Computed values

Formula & Theory & Remark & Mean Born charge (Ca) [e] & Mean Born charge (N) [e] & Mean Born charge (O) [e] & Mean Born charge (Si) [e] \\
\hline
a-SiCaON (29.3 at.% Si, 13.2 at.% Ca, 28.7 at.% O and 28.7 at.% N) & r2SCAN+rVV10 & a learned potential made the glass & 2.40 & -2.29 & -1.97 & 3.09 \\